DFT results

compound	symmetry	system	method	remark	result	measured
Ru-Pt-Al compound RuPtAl2	P4/mmm, no. 123	-	DFT (PBEsol)	-	E_f -0.9 eV atom⁻¹	-
Co-Pt compound CoPt7	Fm-3m, no. 225	-	PET-OMat-S (machine-learned potential)	-	frequency of the lowest Γ-point optical mode (negative values denote imaginary frequencies) 60.54 1/cm	-
Ta-Mo-Ni-Al compound TaMoNiAl	F-43m, no. 216	-	EAM (force field)	-	modulus of rigidity (Hill average) 30.83 GPa; VRH Young's modulus 85.14 GPa; elastic modulus C11 135.5 GPa; elastic modulus C12 110.7 GPa; elastic modulus C44 55.70 GPa; Poisson's ratio (Hill) 0.381	-
gallium aluminum antimonide (Ga4AlSb5)	Imm2, no. 44	-	MACE-MPA-0 (machine-learned potential)	without LO-TO splitting	ω_max(Γ) 284 1/cm	-
InAsS3	Cmc2_1, no. 36	-	HSE06+D3(BJ)	-	electron effective mass m* 0.39 m_0	-
Ti3Ge4Si2	C222	-	DFT (PBEsol)	-	resistivity ρ at 300 K 17 uOhm cm	-
Sn2ZrS3Se3	P3m1, no. 156	pressurized to 2 GPa	DD-PBE0	-	computed energy band gap 1.0 eV	-
strontium cadmium silicide (SrCdSi)	P6_3/mmc, no. 194	-	HSE06 hybrid DFT	-	bulk modulus K 46 GPa	-
YZnGa2Al4	P4/mmm	-	DFT (PBEsol)	-	D_calc 4.554 g/cm³; mean nearest-neighbour (NN) spacing 2.615 Å; unit-cell edge length a 4.076 Å; unit cell dimension c 8.817 Å; average Zn-site bond length (8 nearest neighbors) 2.572 Å	-
Ba2SrB2O6	R-3m, no. 166	-	DFT (PBEsol)	-	elastic modulus C33 87.71 GPa; elastic modulus C44 25.29 GPa; Poisson's ratio (Hill) 0.322; longitudinal sound speed in the polycrystalline material 5.099 km/s; transverse acoustic velocity vT in polycrystalline form 2.615 km/s; ΘD (elastic) 355.8 K	-
AgHg2GaSe2S2	Fmm2, no. 42	-	BLYP	-	energy relative to the composition-weighted average of AgHg2GaSe4 and AgHg2GaS4 in their I-42m forms 5.876 meV atom⁻¹	-
zincblende aluminium nitride	-	uniaxial strain ε = -0.75% along [111]	SOGGA	-	strain-induced change in total energy 0.794 meV atom⁻¹; uniaxial normal stress (compression negative) -3.111 GPa	-
Mo4AsP7	P3m1, no. 156	-	SCAN	doubtful: it includes the strain energy of another functional's geometry	E_f -0.5 eV atom⁻¹	-
lanthanum scandium oxide	P-6m2, no. 187	-	SOGGA	-	static dielectric constant ε0 16	LaScO3 (Pnma): static permittivity 30 (298 K)
SrZnC2O6	R-3, no. 148	-	DFT (PBEsol)	without LO-TO splitting	ω_max(Γ) 1403 1/cm	-
WIn2AsO8	Cmmm, no. 65	-	r2SCAN meta-GGA	-	electronic density of states near the Fermi level (within about 0.4 eV) 0.117 states/eV per atom	-
barium aluminum oxide (Ba3AlO)	Pm-3m, no. 221	-	HSE06 hybrid DFT	-	electronic density of states near the Fermi level (within about 0.2 eV) 0.816 states/eV per atom	-
Al5PAsSb3	R3m	-	HSE06 hybrid DFT	-	computed energy band gap 1.0 eV	-
Mg3TiPd4	P4/mmm	-	PET-OMat-S (machine-learned potential)	-	volume per atom 16 Å³/atom	-
Cd4HgSSe4	R3m, no. 160	(0001)-plane biaxial strain: -0.8%	HSE06 hybrid DFT	-	frequency of the lowest Γ-point optical mode (negative values denote imaginary frequencies) 22.00 1/cm	-
Cu-Al compound CuAl	Pnma, no. 62	-	r2SCAN meta-GGA	-	frequency of the lowest Γ-point optical mode (negative values denote imaginary frequencies) 42.72 1/cm	-
Sc-Pd-Ga compound ScPdGa	P-6m2, no. 187	-	BLYP	-	volume per atom 19 Å³/atom	-
AgBSnO4	I-4	-	MACE-MPA-0 (machine-learned potential)	-	bulk modulus K 81 GPa	-
InGa3Sb2As2	P3m1	-	r2SCAN meta-GGA	without LO-TO splitting	ω_max(Γ) 249 1/cm	-